{"compound": "triclinic SmLu3S8", "space_group": "No. 1", "method": "PBEsol", "average distance between Sm and its 9 nearest neighbours [Å]": 2.881}